DFT results

At the mTASK level, monoclinic PtLa6Se5 (No. 12) shows an electronic density of states near the Fermi level (within about 0.4 eV) of 0.512 states/eV per atom.
At the DFT (LDA) level, neutral interstitial H in tetragonal BiMnNa (No. 129) (24-atom cell) (remark: doubtful) shows a total spin magnetic moment of the cell of 0.069 μB and a maximum site-projected spin moment of 3.500 μB.
According to r²SCAN+D3(BJ), rhombohedral BiHfTe (No. 166) has a mean atomic volume of 29.6 Å^3/atom.
At the DFT (PBEsol) level, orthorhombic Zn2Pd3CuCa (No. 42) shows a theoretical energy band gap of 0.00 eV.
According to DFT (r2SCAN), the tetragonal Au4VHf (101) surface (No. 123) (6.4 Å film) has a work function φ of 4.66 eV.
At the vdW-DF2 level, the cotunnite-type manganous fluoride (001) surface (10.3 Å film) (remark: not the ground state) shows a maximum site-projected spin moment of 4.557 μB.
According to DFT (r2SCAN), a neutral Se interstitial in triclinic Sn2Hf3Se5Te5 (No. 1) (30-atom cell, from the pure elements) (remark: doubtful: it includes the strain energy of another functional's geometry) has a ΔE_f of 0.78 eV.
According to rVV10, a sheet of Ta2BSe2 (R-3m) (1 layer) has an electronic density of states near the Fermi level (within about 0.2 eV) of 0.370 states/eV per atom.